First-principles data

PbSiGe$_3$O$_9$ (#188) | MACE-MPA-0 (machine-learned potential) | maximum phonon frequency at Γ (simulation cell): 891.3 cm^-1